DFT results

A sheet of SbAsSe2Te was studied in GGA-PBEsol, where its mean distance to the nearest neighbour equals 2.797 Å, its height between the outermost atoms equals 6.717 Å, its lattice constant a equals 3.951 Å and its mean distance from the As site to its 6 nearest neighbours equals 2.736 Å.
Within LAK, Br2 Ca1 H12 O6 (space group P321) ([0001] axis strained uniaxially by -0.5%) (remark: doubtful) is found to have a hole mass (harmonic mean over directions) of 1.311 m_e.
Within r2SCAN+rVV10, Co1 Rh1 Ru1 Ta1 (space group Pmmm) (at 7.5 GPa) is found to have a density of states within about 0.2 eV of the Fermi level of 0.797 states/eV per atom and a mean Fermi velocity of 4.135 10⁵ m/s.
Within LAK, AuCu3-type ScPd3 is found to have a density of states within about 0.2 eV of the Fermi level of 0.498 states/eV per atom.
Within MS2, Al6 Mo1 Ti1 (space group C2/m) (remark: doubtful: it includes the strain energy of another functional's geometry) is found to have a formation energy of -0.36 eV/atom.
Hf1 N1 (space group P63/mmc) ([0001] axis strained uniaxially by +1.6%) was studied in GGA-PBE (remark: without LO-TO splitting), where its highest zone-center phonon frequency equals 612 cm-1.
Within LDA, Cd1 Cu1 O2 (space group R3m) is found to have a volume of 13.1 Å³/atom.
Within LDA, a sheet of Nb2ReMoS8 is found to have a work function of 6.08 eV.
Within LDA, BaSnS2 (space group P21/c) (+3% biaxial strain in the (010) plane) is found to have a mean electron effective mass of 0.39 m_e.
In experiments on Mg2Ge (Fm-3m), the band gap is 0.54 eV (antifluorite, 298 K). Within HSE06, antifluorite Mg2Ge (space group Fm-3m) is found to have a calculated band gap of 0.53 eV.
Within HSE06@PBE, ordered K0.5Na0.5F (space group R-3m) (applied [11-20]–[0001] shear of +4.5%) is found to have a calculated smallest direct gap of 8.335 eV.
Al1 Bi3 O6 (space group Cm) was studied in GGA-PBE (remark: doubtful), where its calculated band gap equals 1.43 eV.
Within PBE+D3(BJ), ordered SnSe1.25S0.75 (space group Cm) is found to have a formation energy of -0.43 eV/atom.
Within GGA-PBE, Hf1 O5 W1 (space group Pmn21) (at 5 GPa) is found to have a volume of 14.1 Å³/atom.
ordered In0.5Al0.5P0.5Sb0.5 (space group Pmm2) was studied in PBE+D3(BJ), where its calculated smallest direct gap equals 0.176 eV.
Sb1 Se5 Ta1 (space group Pm) was studied in GGA-PBE, where its volume equals 39.9 Å³/atom.
Within PBE+D3, As1 Bi1 Ga1 In1 (space group P3m1) (remark: without LO-TO splitting) is found to have a highest zone-center phonon frequency of 230 cm-1.
Cs2LiGdCl6 (space group Fm-3m) was studied in PBE+U, where its calculated gap between filled and empty bands at the mesh's k-points, which can be wider than the band gap (0 if under 0.1 eV) equals 4.80 eV.
Mo3 N7 W4 (space group P-6m2) (P-6m2-ordered, unlike-pair fraction 7%) was studied in revPBE, where its calculated band gap equals 0.00 eV.
Ca1 Mo1 O6 Sr2 (space group Fm-3m) (at 1.5 GPa) was studied in GGA-PBE, where its lowest optical phonon at the zone centre (negative if imaginary) equals -182.2 cm⁻¹.
Al4P2AsSb (space group Pmm2) (at 2 GPa) was studied in LDA+SOC, where its volume equals 22.1 Å³/atom.
Within LDA, Ge1 O6 Si2 (space group C222) (biaxial ε_∥ = +0.5%, (001) plane) is found to have a lattice constant a of 5.136 Å, a lattice constant b of 9.030 Å, a lattice constant c of 5.611 Å, a density of 2.869 g/cm³, a mean distance to the nearest neighbour of 1.622 Å and a shortest distance from O to its first shell of neighbours of 1.607 Å.
CsRbZrCl6 (space group F-43m) (+1.6% uniaxial strain along [110], other dimensions held) was studied in GGA-PBE, where its energy relative to the unstrained cell equals 0.137 meV/atom and its uniaxial stress, positive in tension equals 0.220 GPa.
S1 Se1 Sn1 (space group P3m1) ([1-100] axis strained uniaxially by +2.4%) was studied in PBE0@PBE, where its calculated smallest direct gap equals 2.227 eV.
Within PET-OMAD-S (machine-learned potential), Al1 As3 Ga1 In1 (space group Cm) (Cm-ordered, unlike-pair fraction 57%) is found to have a shear modulus (Hill average) of 30.41 GPa, a Young's modulus (Hill average) of 78.12 GPa, a highest zone-centre vibration of the computed cell of 347.4 cm⁻¹, an energy relative to the Cm order with 71% unlike pairs of -0.346 meV/atom, a Poisson's ratio (Hill average) of 0.284 and a Vickers hardness (empirical estimate) of 4.592 GPa.
CsCl-type SiRu (space group Pm-3m) was studied in PET-OMAD-S (machine-learned potential) (remark: without LO-TO splitting), where its highest zone-center phonon frequency equals 241 cm-1.
Within rev-vdW-DF2, CuVSeTe (space group Pmm2) is found to have a net magnetic moment of 0.00 μB/atom.
Within MACE-MPA-0 (machine-learned potential), Bi2 Cd2 O7 (space group Fd-3m) is found to have a volume of 14.5 Å³/atom.
Within GGA-PBEsol, InAlN2 (space group P3m1) is found to have an elastic constant C33 of 310.2 GPa, an elastic constant C44 of 59.51 GPa, a Poisson's ratio (Hill average) of 0.306, a Vickers hardness (empirical estimate) of 10.89 GPa, a longitudinal speed of sound in a polycrystal of 6.869 km/s and a transverse speed of sound in a polycrystal of 3.633 km/s.
Within GGA-PBE, As1 Cs2 Nb1 P1 (space group Immm) is found to have a density of states within about 0.2 eV of the Fermi level of 1.437 states/eV per atom.
Bi1 O3 Sc1 (space group Cm) was studied in GGA-PBE, where its density equals 6.929 g/cm³, its mean distance to the nearest neighbour equals 2.116 Å, its lattice constant a equals 13.59 Å, its lattice constant b equals 3.384 Å, its lattice constant c equals 7.132 Å and its β of the conventional cell equals 118.1 °.
Within GGA-PBE, Co1 Cu3 (space group Cmmm) is found to have a density of states within about 0.2 eV of the Fermi level of 0.687 states/eV per atom, a mean Fermi velocity of 3.464 10⁵ m/s, a spin polarisation near the Fermi level of -53.10 % and a largest spin moment on one atom of 1.403 μB.